First-principles data

crystal & system & method & remark & result \\
\hline
amorphous InGaZnO4 (cooled at 3 K/ps) & O atom (of those within 4 Å) whose 1s level changes most at an O vacancy (charge +2) & LAK ΔSCF on r2SCAN geometries & not checked against measurements; a learned potential made the glass; some sites aren't minima in HSE06; some sites include a lasting rearrangement of the glass & scatter (1σ) of the core-level O 1s binding-energy shift (over 38 sites) 0.39 eV \\
amorphous In-Ga-Zn oxide (In:Ga:Zn = 4:2:3) & O atom (of those within 4 Å) whose 1s level changes most at an O vacancy holding one H (charge -1; with two electrons trapped on metals) & LAK ΔSCF on r2SCAN geometries & not checked against measurements; a learned potential made the glass; most sites may ionize in a larger cell; some sites include a lasting rearrangement of the glass; most sites are probably less stable than at charge +1 & scatter (1σ) of the core-level O 1s binding-energy shift (over 23 sites) 0.54 eV \\
amorphous 10:1:1 indium-gallium-zinc oxide & O atom (of those within 4 Å) whose 1s level changes most at an O vacancy (charge +2) & LAK ΔSCF on r2SCAN geometries & not checked against measurements; a learned potential made the glass; some sites aren't minima in HSE06; some sites include a lasting rearrangement of the glass & scatter (1σ) of the core-level O 1s binding-energy shift (over 33 sites) 0.42 eV \\
non-crystalline In-Zn oxide of metal composition In:Zn = 1:3 & O atom (of those within 4 Å) whose 1s level changes most at an O vacancy (charge +2) & HSE06 ΔSCF on r2SCAN geometries & not checked against measurements; a learned potential made the glass; some sites include a lasting rearrangement of the glass & scatter (1σ) of the core-level O 1s binding-energy shift (over 34 sites) 0.39 eV \\
amorphous In-Ga-Zn oxide (In:Ga:Zn = 2:1:3) & hydroxyl's O at interstitial H (charge -1; with two electrons trapped on metals) & r2SCAN ΔSCF & a learned potential made the glass; most sites may ionize in a larger cell; some sites aren't minima in HSE06; most sites include a lasting rearrangement of the glass; most sites are probably less stable than at charge +1 & scatter (1σ) of the core-level O 1s binding-energy shift (over 29 sites) 0.44 eV \\
amorphous In-Ga oxide (In:Ga = 1:5) & O atom (of those within 4 Å) whose 1s level changes most at interstitial H (charge -1) & r2SCAN ΔSCF & not checked against measurements; a learned potential made the glass; some sites include a lasting rearrangement of the glass; most sites probably have a lower form & scatter (1σ) of the core-level O 1s binding-energy shift (over 32 sites) 0.40 eV \\